Simulation summary

According to HSE06, the (F_O–Vac_O) defect complex in hafnium(IV) silicate in I41/amd (charge -2, spin 1/2, about Cs symmetry, nucleus: Hf with 7 O at 2.20 to 2.72 Å and 1 Si at 2.51 Å, with the most spin) (remark: hardly checked against measurements for such a metal; the orbital term is left out, and may be large; the isotropic part lacks core polarization) has a hafnium-177 hyperfine interaction tensor eigenvalue closest to zero of -32.2 MHz, an intermediate-magnitude principal value of the ¹⁷⁷Hf hyperfine tensor of -44.6 MHz and a hafnium-177 hyperfine interaction tensor eigenvalue farthest from zero of -73.4 MHz.
At the G0W0@r2SCAN + r2SCAN relaxation energies level, an As_La center in cubic lanthanum sesquioxide in Ia-3 (at the 8a Wyckoff position with 6 O nearest neighbours, average distance 2.45 Å) (remark: r2SCAN misplaces the host's 4f levels; the host's gap may be too narrow; not converged with the cell's size; not checked against measurements) shows a transition level ε(2+/0) measured from the VBM of 2.07 eV.
At the DD-PBE0 on HSE06 geometries level, a Sn_Al center in aluminium nitride (charge 0, spin 1/2, about Cs symmetry, nucleus: Al with 4 N at 1.88 to 1.91 Å, 3.0 Å from the atom with the most spin, mean of 2 alike) (remark: this charge is never the stable one; the isotropic part lacks core polarization) shows a ²⁷Al isotropic hyperfine coupling constant of -10.1 MHz and a b(²⁷Al) = (A∥ − A_iso)/2 of 1.24 MHz.
At the optB88-vdW//rev-vdW-DF2 level, the reaction CH3CH(CH3)OH* → CH3C(CH3)OH* + H* on Mo(110) precovered with 1.7 C6H6 per nm² (1.75 nm² cell) (remark: the same calculation in rev-vdW-DF2 missed its lab check on clean surfaces' barriers) shows a barrier height from the adsorbed reactant to the transition state of 0.99 eV.
According to r²SCAN, an O atom (bonded to 3 Ga; 3.74 Å from the defect) at an O vacancy with two H 2.7 and 4.2 Å away (charge +2; as one H on metal and a hydroxyl; the missing O was bonded to 3 Ga; the metals nearest to the vacant site are Ga at 2.0 Å, Ga at 2.1 Å, Ga at 2.4 Å, Ga at 2.8 Å and Ga at 3.4 Å) in amorphous Ga-Zn oxide (Ga:Zn = 5:1) (remark: such values missed their lab check; a learned potential made the glass) has a ¹⁷O NMR quadrupolar coupling parameter C_Q of 6.41 MHz and an asymmetry parameter of the nuclear quadrupole interaction of 0.09.
At the HSE06 on r2SCAN+rVV10 geometries level, Li+Si co-substituted rocksalt AlN (cation-site fractions: 2.08% Li, 4.17% Si) (unstressed, disorder represented by a single Al45Si2LiN48 quasirandom cell) (remark: the same calculation in r2SCAN+rVV10 missed its lab check) shows an energy above the wurtzite phase of 298.2 meV per formula unit.
At the PBE0-D3(BJ)/SMD//B3LYP-D4 level, the aqueous cleavage of the Si-O bond of Si(NH2)3-OSiH3 (a cluster model of silicon oxynitride) by HO2⁻ (keeping its O-O bond) (3 further explicit waters, etchant at 1 mol/L, associative path) (remark: this method missed its lab check) shows a relative free energy ΔG of the adduct INT3 at 25 °C with the separated reactants as reference of 18.9 kJ mol⁻¹, a Gibbs free energy change at 25 °C on going from the separated reactants to transition state 4 (breaking of the Si-O bond) of 59.3 kJ mol⁻¹ and a Gibbs free energy of the product complex relative to the separated reactants at 25 °C of 1.8 kJ mol⁻¹.
At the PBEsol ΔSCF on r2SCAN geometries level, the (Mg_Hf–Cu_i) defect complex in baddeleyite-type hafnium(IV) oxide (charge +1, atom: Mg with 7 O at 2.02 to 2.58 Å and 1 Cu at 2.51 Å, part of the defect) (remark: such values missed their lab check, which had only other elements; the frozen core may make Mg's shifts 10 to 20% too large) shows a ΔEB(Mg 2p) relative to Mg_Hf (q = -2) of 0.55 eV.
According to r2SCAN+rVV10, an isolated Ti adatom on Cu(111) under 3% biaxial tensile strain has a dTS(ad–Cu), shortest, lowest-barrier hop of 2.42 Å, a height above the topmost atom of the clean surface at the saddle point of the lowest-barrier hop of 1.89 Å, a Bader partial charge at the lowest-barrier hop's transition state of 0.95 e and a magnitude of the adatom's Hirshfeld magnetic moment (spin only) at the easiest hop's transition state of 1.90 Bohr magnetons.
According to HSE06, the (Ca_Ga–Vac_Ga) defect complex in beta-gallium sesquioxide (4-fold O-coordinated Ga site (mean distance 1.84 Å) and 6-fold O-coordinated Ga site (mean distance 2.00 Å), total magnetic moment 0 μB for q = -2 and 1 μB for q = -3, metastable configuration for q = -2) (remark: one charge is never the lowest (negative U); may be a broken-symmetry spin state; the pair isn't bound at some charges; an unsure charge correction; such values missed their lab check) has a full width at half maximum of the emission band at 0 K for electron capture at charge -2 of 0.59 eV.
At the RPBE + harmonic transition-state theory on rescaled rev-vdW-DF2 geometries and vibrations level, F out-diffusion at Sc-terminated ScSi(010) (axes c < a < b, 1.7 F atoms/nm², from its most stable site 2.15 to 4.3 Å deep to that up to 2.15 Å deep) (remark: not checked against measurements) shows a log₁₀ k (T = 200 °C, k in s⁻¹) of -4.8, a log₁₀ k (T = 300 °C, k in s⁻¹) of -1.6 and a log₁₀ k (T = 400 °C, k in s⁻¹) of 0.5.
According to r2SCAN+rVV10, the band of the scissor of SH2 bonded to Zn (the higher in wavenumber of 2 such; one mode per cell) at the reacting site after the step S-H* + SiMe3(NMe2) → S-SiMe3* + HNMe2 on ZB ZnS(110) at a coverage of 1 H2S per top-layer Zn (2/3 as H2S*, 1/3 as SH* + H*) (cell area 1.2 nm²) (remark: not checked against measurements; the product may have lower forms) has an absolute IR intensity A per cell (E-field perpendicular to the surface) of 0.3 km/mol.
According to HSE06 on r2SCAN geometries, an O atom (bonded to 1 In, 1 Ga and 2 Zn; 3.23 Å from the defect) at interstitial H (charge -1; as H on metal; nearest metals Zn at 1.6 Å, In at 2.2 Å, Zn at 2.6 Å, Ga at 2.7 Å and Ga at 3.1 Å) in amorphous In-Ga-Zn-O (In:Ga:Zn = 1:3:6) (remark: such values missed their lab check; a learned potential made the glass; usually not the lowest form at this charge; includes a lasting rearrangement of the glass; the sign means little, as η is near 1) has a ¹⁷O NMR quadrupolar coupling parameter C_Q of 2.36 MHz.
At the RPBE level, Ni3Sn4 in C2/m (Ni3Sn4-type structure, axes b < c < a, β = 105°, in shear on (001) along [010], other stresses relaxed) shows a shear stress (true) at 17% applied shear strain of 7.29 GPa, a shear stress (true) at 17.5% applied shear strain of 7.29 GPa, a shear stress (true) at 17.9% applied shear strain of 7.11 GPa, a shear stress (true) at 18.4% applied shear strain of 3.42 GPa, a shear stress (true) at 19.2% applied shear strain of 2.77 GPa and a shear stress (true) at 21% applied shear strain of 1.89 GPa.
At the r2SCAN-D4//ωB97X-D3(BJ) level, the gas-phase dissociative electron attachment e⁻ + CoCp(PMe3) → Co(PMe3) + Cp⁻ (remark: not checked against measurements; a ground state's spin is unsure) shows a thermodynamic threshold (T = 0 K) of 2.31 eV.
At the r2SCAN ΔSCF level, the (Cl_C–Ti_Si) defect complex in 4H-carborundum (4H polytype, charge +3, on the C site with 4 Si at 1.89 Å and the Si site with 4 C at 1.88 to 1.89 Å, atom: Cl with 3 Si at 2.29 to 2.30 Å and 1 Ti at 2.53 Å, part of the defect) (remark: such values missed their lab check, which had only other elements) shows a ΔEB(Cl 2p) relative to Cl_C (q = +3) of -0.20 eV, an initial-state component of the Cl 2p XPS chemical shift, referenced to chlorine substituting for carbon in the +3 charge state of -0.22 eV and a final-state screening term in ΔEB(Cl 2p) relative to Cl_C(q = +3) of 0.02 eV.
According to PBEsol ΔSCF on r2SCAN+rVV10 geometries, an O atom (bonded to H and Si, and to Ir of the surface) of intact adsorbed SiMe3(OH) on Ir(111) (clean surface) (θ = 0.98 nm⁻²) (remark: not checked against measurements) has a core-level O 1s binding-energy shift (relative to O bonded to H and Si in gaseous SiMe3(OH), after adding the adsorbate-free surface's work function) of -0.35 eV.
At the r2SCAN+rVV10 level, platinum atom replacing sulfur in a free-standing 1T-SnS2 monolayer (remark: a lower bound, as the guest's own compounds aren't counted; not checked against measurements) shows a defect formation energy in the neutral charge state, Sn-rich limit, bulk fcc Pt as the Pt reservoir of 1.24 eV and a defect formation energy in the neutral charge state, S-rich limit, bulk fcc Pt as the Pt reservoir of 1.93 eV.
According to PBEsol on HSE06 geometries, the (Si_B–H_i) defect complex in h-boron nitride (at the measured lattice, charge +1, spin 1/2, about Cs symmetry, nucleus: N with 2 B at 1.43 to 1.44 Å and 1 Si at 1.69 Å, 1.69 Å from the atom with the most spin, mean of 2 alike) (remark: this charge is never the stable one) has an a_iso(¹⁴N) of 13.5 MHz, an axial part b of the ¹⁴N hyperfine interaction (A∥ = a_iso + 2b) of 2.96 MHz, a ¹⁴N quadrupole coupling constant e²qQ/h of -1.27 MHz and a site spin magnetisation (Voronoi-cell integration) of 0.054 electrons.
At the rev-vdW-DF2 level, atomic C on the W(100) surface (1.2 C atoms/nm², most stable site) shows a lowest of the three vibrational frequencies of C (host atoms fixed) of 514 cm⁻¹, a middle of three vibrational eigenfrequencies with only the C atom free to move of 517 cm⁻¹ and a highest of the three C normal-mode frequencies in a rigid host of 566 cm⁻¹.
According to r2SCAN+rVV10, wurtzite Zn0.67Mg0.33O:La with 4.17% cation-site substitution and 2.08% of cation sites vacant for charge compensation (unstressed, disorder represented by a single Zn29Mg16La2O48 quasirandom cell) (remark: not checked against measurements) has a κ⊥ (static, perpendicular to c, fixed strain) of 7.90 and a static dielectric constant parallel to c at constant strain, ε∥^S of 9.94.
According to optB86b-vdW on r2SCAN geometries, Ag dissolved in OsAl in Pm-3m (chemical potentials bounded by the elemental phases or spontaneous vacancy formation, competing compounds not considered) (remark: the same calculation in r2SCAN missed its lab check; this route is in doubt) has a Q (V_Os mechanism, equilibrium, Os-rich, from the most stable site) of 4.08 eV, an equilibrium activation energy for diffusion by the Al vacancy mechanism, relative to its most stable site (Os-rich limit) of 6.83 eV, an equilibrium activation energy for diffusion by the Os vacancy mechanism, relative to its most stable site (Al-rich limit) of 3.34 eV and a Q (V_Al mechanism, equilibrium, Al-rich, from the most stable site) of 9.04 eV.
At the HSE06 on r2SCAN geometries level, selenium-doped silicon (Fd-3m) with a substitutional dopant concentration of 3.9×10²⁰ cm⁻³ (0.781 at.%) (regularly spaced neutral dopants, constrained to the pristine r2SCAN cell, no SO coupling) (remark: not checked against measurements; its carriers are neither clearly free nor bound) shows a v_doped/v_undoped (conduction band velocity, supercell folding corrected, at the filling level for one electron per dopant) of 0.95, a spectral weight of the unfolded conduction band at the level corresponding to one electron per dopant of 68 %, a contribution of selenium orbitals to the conduction band at the hypothetical Fermi surface for one electron per dopant of 3.0 % and a projected weight of the undoped conduction band on the atom to be replaced, at the level one electron per dopant would reach of 0.8 %.
According to r2SCAN on HSE06 geometries, the (N_C–S_C) defect complex in cubic diamond (carbon) (charge +2, spin 1/2, about C3v symmetry, nucleus: C with 4 C at 1.53 to 1.55 Å, 3.17 Å from the atom with the most spin, mean of 6 alike) has a site spin magnetisation (Voronoi-cell integration) of 0.006 electrons.